{"compound": "TiBaSi3O9", "space_group": "P-6c2", "system": "neutral native barium interstitial (Ba_i), 28-atom supercell, elemental reference states", "method": "GGA-PBEsol", "remark": "doubtful", "formation energy [eV]": 0.51}
{"compound": "Bi3SbS6", "system": "neutral missing sulfur atom (v_S) (site 3 of 6) in a sheet, supercell of 30 atoms", "method": "GGA-PBE", "conduction band minimum below the vacuum level [eV]": 4.22}
{"compound": "zinc blende Si0.5Ge0.5", "system": "(110) slab, hydrogen-terminated film, 5.9 Å thick", "method": "DFT-LDA", "conduction band minimum below the vacuum level [eV]": 3.17}
{"compound": "Sn2AuLi", "space_group": "P-3m1", "system": "indium at the lithium position (In_Li), substituted fraction x = 1/9", "method": "DFT-LDA", "remark": "doubtful: it includes the strain energy of another functional's geometry", "substitution energy E_sub [eV]": 0.83}
{"compound": "vanadium disilicide (VSi2)", "system": "film with its surfaces parallel to the (0001) planes, ~8 Å thick", "method": "GGA-PBE", "remark": "doubtful", "density of states within about 0.2 eV of the Fermi energy [states/eV per atom]": 0.998}
{"compound": "PdTiSi2", "space_group": "P2_1/m", "method": "GGA-PBEsol", "remark": "doubtful: it includes the strain energy of another functional's geometry", "E_f [eV/atom]": -0.55}
{"compound": "orthorhombic silver selenide", "system": "lead at the silver position (Pb_Ag) (10-fold site), substituted fraction x = 1/16", "method": "r²SCAN", "unit cell dimension a [Å]": 4.447, "b lattice parameter [Å]": 7.145, "unit cell dimension c [Å]": 7.931, "average bond length at the dopant site (10 nearest neighbors) [Å]": 3.217, "atomic volume change ΔΩ/Ω_0 [%]": 4.086}
{"compound": "FeMnS2O8", "space_group": "C2/m", "method": "MACE-MPA-0 (machine-learned potential)", "volume [Å³/atom]": 12.8}